First-principles data

TiPdNiSn (F-43m, cubic), neutral nickel on the palladium site (Ni_Pd), supercell of 32 atoms
functional: r²SCAN
density of states N(E) averaged over approximately EF ± 0.4 eV: 0.610 states/eV per atom

Y₃MoC₃ (Cmcm, orthorhombic), neutral yttrium on the molybdenum site (Y_Mo), supercell of 28 atoms
functional: HSE12s
density of states N(E) averaged over approximately EF ± 0.4 eV: 0.287 states/eV per atom